First-principles data

When an O atom (in a molecule with no bond to the surface; bonded to C; accepting 2 H bonds from O) of intact adsorbed 2,2,6,6-tetramethyl-3,5-heptanedione (enol) on α-cristobalite SiO2(101) with 4.9 single silanols per nm² (coverage 0.61 per nm²) is calculated with HSE06 ΔSCF on r²SCAN+rVV10 geometries (remark: its lab check passed, but had no case like this), the O 1s XPS binding energy referred to the vacuum level of the surface before adsorption and calibrated to a single measured peak is 537.72 eV and the binding energy offset of the oxygen 1s photoemission peak from the substrate's own peak is -0.23 eV. When a surface O atom (bonded to H and 2 Al, and to Ti of the adsorbate; donating 2 H bonds to O; level with the adsorbate-free surface's top heavy atom; O-Al 1.89 to 2.00 Å, O-adsorbate Ti 2.12 Å) beside the adsorbed product of the step O-H* + TiCl4 → O-TiCl3* + HCl on α-Al2O3 (0001) (hydroxylated, bridging OH: 15.3 nm⁻²) (coverage 0.73 per nm²) is calculated with HSE06 ΔSCF on r²SCAN+rVV10 geometries (remark: its lab check passed, but had no case like this; the product may have lower forms), the O 1s XPS binding energy referred to the vacuum level of the surface before adsorption and calibrated to a single measured peak is 536.13 eV and the binding energy offset of the oxygen 1s photoemission peak from the substrate's own peak is 1.97 eV. We ran r²SCAN ΔSCF on r²SCAN+rVV10 geometries on a surface O atom (bonded to Hf, and to Hf of the adsorbate; accepting an H bond from O; level with the adsorbate-free surface's top heavy atom) beside the adsorbed product of the step O-H* + Hf(MeCp)2Me(OMe) → O-Hf(MeCp)Me(OMe)* + MeCpH on hydroxylated monoclinic HfO2(-111), with 2.3 terminal OH and 2.3 bridging OH per nm² (coverage 0.76 per nm²) (remark: its lab check passed, but had no case like this; the product may have lower forms) and found that its O 1s XPS binding energy referred to the vacuum level of the surface before adsorption and calibrated to a single measured peak is 534.75 eV, its binding energy offset of the oxygen 1s photoemission peak from the substrate's own peak is -0.45 eV, its O 1s XPS shift due to initial-state effects, measured from the substrate's own peak is -0.49 eV and its core-hole screening contribution to the O 1s BE shift relative to the substrate signal is 0.04 eV.